Calculated properties

Task: estimate the r2SCAN+rVV10 result for Ga4SnTeSe4 [R3m].
Answer: density 5.15 g cm⁻³, ΔE vs. competing phases 51 meV atom⁻¹ and crystal binding energy relative to isolated atoms 3.44 eV per atom

Task: estimate the r2SCAN meta-GGA result for ZrRhAs [F$\bar{4}$3m, cubic].
Answer: density 7.98 g cm⁻³, ΔE vs. competing phases 9 meV atom⁻¹ and crystal binding energy relative to isolated atoms 5.82 eV per atom

Task: estimate the r2SCAN meta-GGA result for RhBi$_3$ [Pnma, orthorhombic].
Answer: density 10.90 g cm⁻³, ΔE vs. competing phases 54 meV atom⁻¹ and electronic DOS g(E$_F$) 0.54 per eV per atom
Experimentally, RhBi3 (Pnma) has a density of 11.34 g/cm³ (powder, 293 K, annealed at 250 C, immersion in CCl4).

Task: estimate the r2SCAN meta-GGA result for CaHgO$_2$ [R$\bar{3}$m, rhombohedral].
Answer: density 6.56 g cm⁻³, ΔE vs. competing phases -110 meV atom⁻¹ and crystal binding energy relative to isolated atoms 3.98 eV per atom

Q: What does r2SCAN+rVV10 give for Na$_2$Nb$_3$Tc$_3$Te$_6$ [P3$_1$, trigonal]?
A: The density is 6.67 g cm⁻³, the ΔE vs. competing phases is -44 meV atom⁻¹ and the crystal binding energy relative to isolated atoms is 4.73 eV per atom.

Q: What does r2SCAN meta-GGA give for lead metatantalate (PbTa$_2$O$_6$) [P6$_3$/mcm, hexagonal]?
A: The density is 8.40 g cm⁻³ and the crystal binding energy relative to isolated atoms is 6.71 eV per atom.

Task: estimate the r2SCAN+rVV10 result for CuSi$_2$O$_5$ [Imm2, orthorhombic].
Answer: density 2.94 g cm⁻³, ΔE vs. competing phases 81 meV atom⁻¹ and crystal binding energy relative to isolated atoms 5.91 eV per atom

Q: What does r2SCAN+rVV10 give for Ag$_2$ReBr$_6$ [R$\bar{3}$, rhombohedral]?
A: The density is 6.17 g cm⁻³, the ΔE vs. competing phases is 7 meV atom⁻¹ and the crystal binding energy relative to isolated atoms is 3.00 eV per atom.

Task: estimate the r2SCAN meta-GGA result for BaSrThO$_4$ [Cmc2$_1$, orthorhombic].
Answer: density 6.79 g cm⁻³, ΔE vs. competing phases 63 meV atom⁻¹ and crystal binding energy relative to isolated atoms 6.40 eV per atom

Q: What does r2SCAN meta-GGA give for Ti$_3$Fe$_2$Os$_2$Si [R$\bar{3}$m, rhombohedral]?
A: The density is 10.52 g cm⁻³, the ΔE vs. competing phases is 90 meV atom⁻¹ and the crystal binding energy relative to isolated atoms is 6.11 eV per atom.

Q: What does r2SCAN+rVV10 give for Sn$_2$OI$_2$ [Ibam, orthorhombic]?
A: The density is 5.23 g cm⁻³, the ΔE vs. competing phases is 73 meV atom⁻¹ and the crystal binding energy relative to isolated atoms is 3.36 eV per atom.

Task: estimate the r2SCAN+U result for Ni5F12 [Cmmm].
Answer: density 4.59 g cm⁻³ and ΔE vs. competing phases 27 meV atom⁻¹